Computed values

Within r2SCAN molecular dynamics, the recoil ejection of F from the surface of aminated monoclinic HfO2(001), with 3.8 bridging NH2 and 3.8 bridging OH per nm², then modified (added HF: 0.9 per nm²) (10.18 eV F recoil perpendicular to and away from the surface, site 1.60 Å below the outermost atom, 2 F–Hf surface bonds, cell area 1.06 nm², 0 K, one run) (remark: the fragment may still share charge with the slab where its flight was stopped) is found to have a magnetisation integrated within the F's atomic spheres at t = 5.38 fs of 0.00 μ_B, a magnetisation integrated within the F's atomic spheres at t = 11.12 fs of 0.00 μ_B, a magnetisation integrated within the F's atomic spheres at t = 16.24 fs of 0.00 μ_B, a magnetisation integrated within the F's atomic spheres at t = 22.74 fs of 0.00 μ_B, a magnetisation integrated within the F's atomic spheres at t = 28.41 fs of 0.00 μ_B and a magnetisation integrated within the F's atomic spheres at t = 35.51 fs of 0.00 μ_B.